intermetallic ZrTa₄Mo in Amm2, No. 38 was studied in DFT-r2SCAN, where its lattice constant a equals 4.745 Å, its lattice constant b equals 3.290 Å, its lattice constant c equals 14.06 Å, its density equals 13.79 g/cm³, its mean distance to the nearest neighbour equals 2.785 Å and its shortest distance from Ta to its first shell of neighbours equals 2.758 Å.